DFT-HSE06 run on monoclinic TlAlS₂ (C2/c, monoclinic) (remark: doubtful: it relaxed to a cell whose proportions differ from the given one's by over 8%) finished: calculated band gap = 2.88 eV
PET-OMAD-S (machine-learned potential) run on trigonal Al₂B₆N₅P₃ (P3m1, trigonal) finished: G_VRH = 128.1 GPa, Hill-averaged Young's modulus = 318.3 GPa, stiffness matrix element C11 = 340.2 GPa, stiffness matrix element C12 = 143.0 GPa, stiffness matrix element C13 = 80.76 GPa, stiffness matrix element C33 = 592.1 GPa